Simulation summary

Calculations on substitutional Sr on the Ba site (SrBa) in cubic BaPtP [P2_13, #198] (substituted fraction x = 1/8) with r²SCAN yield a cell parameter a of 6.548 Å, an average distance from the impurity site to the 20 nearest atoms of 3.664 Å and a ΔV_atom/V_atom of -0.872 %.

With LDA, we obtain for orthorhombic ordered Y2Hf0.5Zr0.5O5 [Amm2, #38] a calculated largest energy gap near the Fermi level of 4.117 eV and a calculated HOMO-LUMO energy gap ΔEHL of 4.117 eV.